DFT results

With PBE, we obtain for an ultrathin sheet of WSe2 a calculated band gap of 1.55 eV.
Calculations on GeTiO4 [Cmmm, orthorhombic] (in the unit cell of GeSiO4) with GW (G₀W₀@PBE) yield a calculated band gap of 3.39 eV.
Calculations on InGaO3 [R-3, rhombohedral] (+1.6% axial strain in the [0001] direction) with PW91 yield a calculated band gap of 1.77 eV. As measured, unstrained InGaO3 (β-Ga2O3 type, C2/m) has a band gap of 3.3 eV (approximate).
Calculations on Li2TaNbO6 [R-3, rhombohedral] (under uniaxial strain of +2.4% in the [0001] direction, other dimensions fixed) with HSE06@PBE yield a calculated band gap of 4.81 eV.